{"formula": "stepped Si(001)-2x1:H surface, SB steps, rebonded edge structure", "case": "reaction Ge2H6(g) + H* → GeH3* + GeH4(g) (exchange with a surface group; the molecule's Ge atom gives one of its own H atoms to the leaving group, and takes the surface's) at a surface Si atom that is rebonded to a step, in-plane supercell area 4.73 nm²", "xc": "r2SCAN+rVV10", "remark": "the saddle covers only part of the step", "zero-point vibrational energy (ZPVE) correction to the barrier height, measured from the adsorbed state [eV]": -0.08, "zero-point correction to E_TS, with the separated reactants as the zero of energy [eV]": -0.07}
{"formula": "a-SiO2 at a surface coverage of 4.1 OH/nm²", "case": "reaction O-H* + AlMe3 → O-AlMe2* + CH4 (first ligand exchange), A_cell = 1.45 nm²", "xc": "r2SCAN+rVV10", "remark": "one patch of a glass that a learned potential made", "ΔZPE (adsorbed reactants → transition state) [eV]": -0.10, "ΔZPE‡ relative to the separated reactants [eV]": -0.03, "ΔZPE of adsorption prior to reaction [eV]": 0.08, "ΔE_ZPE of reaction, separated products minus separated reactants [eV]": 0.04}